Computed values

ruthenium thermal ALD on Ru(10-15), metal precursor Ru(C5H5)2, co-reactant H2, doses: 10 Pa for 2 s then 100 Pa for 10 s, with 5 s purges; a mean-field microkinetic model on optB88-vdW//rev-vdW-DF2 (worse than guessing on published processes) (remark: this model missed its lab check; every site acts as a step edge in the model; the precursor already loosens a ligand as it lands; the model has no sink for the precursor's carbon, so any that stays limits growth; self-limited growth, with solid C favoured); net Ru deposition per ALD cycle at 300 °C: 0.32 atoms/nm²; net Ru deposition per ALD cycle at 400 °C: 0.28 atoms/nm²